We ran r2SCAN shifted to the HSE06 gap on Mg4P6ON12 (space group I-43m) and found that its static refractive index n(0) is 1.88, its ion-clamped dielectric constant is 3.53, its refractive index n (λ = 589 nm) is 1.90, its Abbe number is 50, its lowest photon energy with direct absorption coefficient α$_{dir}$ ≥ 1 μm⁻¹ is 6.01 eV and its computed absorption threshold measured from the band-gap energy is 0.71 eV.
When C$_{6}$H$_{13}$NO$_{3}$ (space group P$\bar{1}$, triclinic) is calculated with HSE06 hybrid DFT, the computed band gap is 6.51 eV.
We ran r2SCAN meta-GGA on Ca$_{2}$SiS$_{4}$ (calcium thiosilicate) (space group Fddd, orthorhombic) and found that its band gap E$_{g}$ neglecting spin-orbit coupling (r2SCAN) is 3.01 eV.
We ran r2SCAN meta-GGA on Ba4Pd3Si (space group Pmm2) and found that its unscreened Drude plasma frequency ħω_p is 2.15 eV, its minimum principal-axis bare plasma energy ħω_p,min is 1.14 eV, its lowest plasmon energy is 6.59 eV, its percentage of solar radiation absorbed by an opaque slab is 55 %, its luminous transmittance T$_{lum}$ for a 10 nm thin film is 35 % and its hyperbolic bandwidth is 0.00 eV.
When GaRh$_{2}$Mg$_{4}$Si (space group P$\bar{6}$m2, hexagonal) is calculated with r2SCAN meta-GGA, the mean Bader basin volume V$_{Bader}$ of Mg is 6.7 Å3, the mean Bader basin volume V$_{Bader}$ of Rh is 34.4 Å3, the mean Bader basin volume V$_{Bader}$ of Ga is 20.0 Å3 and the mean Bader basin volume V$_{Bader}$ of Si is 21.6 Å3.
When FeCd$_{2}$BiO$_{6}$ (space group P2$_{1}$/c, monoclinic) is calculated with r2SCAN+U, the magnitude of m$_{s}$(Fe) with SOC is 3.98 Bohr magnetons.
When Cr$_{3}$TeBr$_{7}$ (space group P3m1, trigonal) is calculated with HSE06 hybrid DFT, the computed band gap is 2.29 eV.
When IrNa$_{3}$H$_{6}$ (space group Pnma, orthorhombic) is calculated with r2SCAN meta-GGA, the effective mass of holes in the b direction is 21 m0 and the hole effective mass along [001] is 47 m0.
When PdW$_{4}$V$_{5}$ (space group P4/mmm, tetragonal) is calculated with r2SCAN meta-GGA, the V 3d projected DOS at the Fermi level (states/eV per V atom) is 0.92, the W 5d projected DOS at the Fermi level (states/eV per W atom) is 0.44 and the Pd 4d projected DOS at the Fermi level (states/eV per Pd atom) is 0.44.
When Ga$_{6}$NiY (space group P4/mmm, tetragonal) is calculated with r2SCAN meta-GGA, the λ$_{dip}$ (reflectance) is 630 nm and the reflectance R(λ$_{dip}$) is 57 %.
When FeB-type NiY (space group Pnma, orthorhombic) is calculated with r2SCAN meta-GGA, the optical absorption per unit volume of a small spherical particle in water between 400 and 700 nm is 17 μm²/μm³ and the optical absorption per unit volume of a small spherical particle in water between 700 and 1350 nm is 4.8 μm²/μm³.
We ran r2SCAN+rVV10 shifted to the HSE06 gap on Tl$_{4}$KI$_{5}$ (space group Immm, orthorhombic) and found that its lowest photon energy with direct absorption coefficient α$_{dir}$ ≥ 1 μm⁻¹ is 3.01 eV, its computed absorption threshold measured from the band-gap energy is 0.08 eV, its lowest photon energy with direct absorption coefficient α$_{dir}$ ≥ 10 μm⁻¹ is 3.65 eV, its α$_{dir}$(589 nm) is 0.00 per μm and its ideal PCE at 0.5 μm absorber thickness (direct transitions only) is 4.4 %.
We ran r2SCAN+rVV10 shifted to the HSE06 gap on ReCs$_{2}$I$_{4}$Br$_{2}$ (space group C2/m, monoclinic) and found that its computed absorption threshold measured from the band-gap energy is 0.18 eV, its lowest photon energy with direct absorption coefficient α$_{dir}$ ≥ 10 μm⁻¹ is 2.49 eV, its α$_{dir}$(589 nm) is 0.00 per μm and its ideal PCE at 0.5 μm absorber thickness (direct transitions only) is 13.6 %.
When NbIrIn (space group P-62m) is calculated with r2SCAN meta-GGA, the formation energy per atom is -0.36 eV atom⁻¹.
We ran r2SCAN meta-GGA on CaPO$_{3}$ (space group P2$_{1}$/c, monoclinic) and found that its conduction-band density-of-states effective mass is 1.8 m0, its effective conduction band density of states (300 K) is 6.3e+19 cm^-3, its energy separation to the next conduction band is 0.07 eV, its effective mass of a hole (m*$_{h}$) is 2.1 m0, its hole density-of-states effective mass is 4.2 m0 and its N$_{V}$ (300 K) is 2.2e+20 cm^-3.
We ran r2SCAN+rVV10 on EuCs$_{2}$Br$_{4}$ (space group I4/mmm, tetragonal) and found that its conduction-band density-of-states effective mass is 0.91 m0, its effective conduction band density of states (300 K) is 2.2e+19 cm^-3, its gap to the next-higher conduction band in the same spin channel is 0.00 eV, its energy separation to the opposite-spin conduction band minimum is 0.06 eV, its effective mass of a hole (m*$_{h}$) is 24 m0 and its hole density-of-states effective mass is 18 m0.